Computed values

vacant Si site near the interface of Al2O3 on 4H-SiC(0001), Si face ((0001)) of 4H-SiC in contact with Al2O3, interface 1, 0.8 Å in on the 4H-SiC side, 3 C + 1 O neighbours bonded | TASK (remark: one site in one model; a metastable level in HSE06; the defect moves or rebonds away from this site; the same calculation in HSE06 missed its lab check) | trap energy ET − EV for the +2/+1 transition, with EV of 4H-SiC: 1.79 eV
wet-etch step in which aqueous H2PO4⁻ breaks the Al-O bond of the Al2O3 cluster model Al(OH)2(H2O)-OAl(OH)2(H2O), 3 extra explicit H2O, [etchant] = 1 M, incoming ligand coordinates to the metal first | ωB97M-V/SMD//B3LYP-D4 (remark: this method missed its lab check; includes the metal's uptake of water; the metal may hold too few waters; forms with a further bridge, which can be much lower, were left out) | E_elec(RC) rel. to isolated reactants: -108.5 kJ/mol | electronic energy change from the isolated reactants to the first TS (aluminum–oxygen bond formation and hydrogen transfer): -90.6 kJ/mol | electronic energy of the post-reactive complex measured from the reactants at infinite separation: -125.3 kJ/mol
dissociation step *SiH3SiH2SiH2 → *SiH2SiH2 + *SiH3 on the (110) facet of CoSi2 terminated by both Co and Si | harmonic transition-state theory on rev-vdW-DF2 (remark: this method missed its lab check on barriers; a bond is so stretched that an adsorbate may be little more than its pieces; the barrier may be far too high, as the path may not begin at the reactant's lowest pose; no saddle, as the path falls straight to the products) | log10 of the forward rate coefficient in s⁻¹ at 200 °C: 7.1 | log10 of the forward rate coefficient in s⁻¹ at 300 °C: 8.0 | log10 of the forward rate coefficient in s⁻¹ at 400 °C: 8.7
gaseous SiCl3(hmds), name: (bis(trimethylsilyl)amino)trichlorosilane | binary-encounter-Bethe (BEB) theory on G0W0 levels//ωB97X-D3(BJ) (remark: this method missed its lab check) | peak total electron-impact ionisation cross-section: 40.6 Å²
N on O's site in amorphous Ga-Zn oxide (Ga:Zn = 1:1), at an O site originally bonded to Ga at 1.86 Å, Ga at 1.87 Å, Zn at 1.93 Å, Fermi level at the conduction band minimum, against ½N2 and ½O2 | HISS (remark: a learned potential made the glass; not checked against measurements, and a related check on crystals missed; one site in one model) | energy of formation for charge state +1: 7.34 eV | energy of formation for charge state -1: 3.15 eV
N vacancy with added H and F near the interface of Si3N4 on the polar faces of GaN, distance from interface 1 1.4 Å, within GaN, (0001) Ga-face in contact with Si3N4 | HSE06 (remark: one site in one model) | net spin moment, q = +1: 0.00 Bohr magnetons
bare GaAs (110) substrate, C atom (bonded to 3 H and Al, and to Ga of the surface) of intact adsorbed AlMe3, surface coverage 0.74 nm⁻² | PBEsol ΔSCF on r2SCAN+rVV10 geometries (remark: its lab check passed, but had no case like this) | C 1s core-level binding energy (CLBE, from the surface's pre-adsorption vacuum level, aligned to one measured peak): 288.97 eV
Sn solute at the Σ9(114)[1-10] STGB in fcc Ir, Ir-site substitution at the loosest site, GB area per solute 1.25 nm² | r2SCAN (remark: this method missed its lab check) | solute binding energy relative to a substitutional site in bulk Ir, negative if bound: -1.09 eV
Al(CH3)2 adsorbed on Al/Rh-terminated RhAl(110) precovered with 11.9 F per nm², 1.01 nm² cell | rev-vdW-DF2 (remark: this method missed its lab check on clean surfaces; the surface itself rearranges; the layer rearranges into a lower form than its reference; an adsorbed state may be short-lived; the layer has a lower arrangement that the search missed; may include a further rebuilding of the surface) | formation energy with Al(s), CH4(g) and H2(g) as reference states: -1.44 eV
pre-reaction complex of the gas-phase ligand exchange SnCl2 + AlH(CH3)2 → SnHCl + Al(CH3)2Cl, singlet state | PBE0-D3(BJ)//ωB97X-D3(BJ) (remark: not checked against measurements) | H − H(separated reactants) at 298 K: -86.0 kJ/mol
monoclinic zirconium(IV) oxide [P21/c, no. 14], S_O, charge +1, spin 1/2, on the O site with 3 Zr at a mean 2.09 Å, about C1 symmetry, nucleus: O with 4 Zr at 2.18 to 2.28 Å, 2.86 Å from the atom with the most spin | HSE06 (remark: this charge is never the stable one) | ¹⁷O hyperfine coupling (Axx + Ayy + Azz)/3: -17.0 MHz | ¹⁷O anisotropic HFCC A_aniso (A∥ = A_iso + 2A_aniso): -7.15 MHz | ¹⁷O NQCC: -0.66 MHz | asymmetry of the EFG tensor: 0.26 | spin density integrated over the atom's Voronoi cell: 0.047 electrons | s-projected spin magnetization within the atom's PAW sphere: 0.002 electrons
monoclinic HfO2 [P21/c], Al on Hf's site next to Sc on Hf's site, charge -1, spin 1/2, about C1 symmetry, nucleus: Sc with 7 O at 2.04 to 2.76 Å, part of the defect, 2.76 Å from the atom with the most spin | PBEsol on HSE06 geometries (remark: this charge is never the stable one) | spin density integrated over the atom's Voronoi cell: 0.008 electrons